Simulation summary

| Compound | Space group | System | Theory | Result |
|---|---|---|---|---|
| LaAlF6 | R-3 | - | PBEsol | static ε_r 6.1 |
| tetragonal TaCu5Al4 | P4/mmm | at the lattice parameters of TaRu5Al4 | HSE06 | softest optical mode frequency at q = 0 (negative if unstable) 68.87 1/cm |
| trigonal Ca2CuZn6 | P-3m1 | - | r²SCAN+rVV10+SOC | cell volume per atom 17.6 A^3/atom |
| rhombohedral BaSrTe2O8 | R-3 | - | MACE-MPA-0+D3(BJ) (machine-learned potential) | softest optical mode frequency at q = 0 (negative if unstable) -40.60 1/cm |
| trigonal CaLaZnCu | P3m1 | - | HSE03+SOC | cell volume per atom 27.2 A^3/atom |
| orthorhombic NiPtCuAl | Pmmm | at the lattice parameters of AgPtCuAl | SevenNet-l3i5 (machine-learned potential) | softest optical mode frequency at q = 0 (negative if unstable) 31.76 1/cm |
| K2PdH2 | I4/mmm | - | PBEsol | CBM effective mass 0.29 m_0 |
| ZnAlBO4 | I-4 | +1.6% biaxial strain in the (001) plane, other dimensions held | PBEsol | computed min. direct gap 4.122 eV |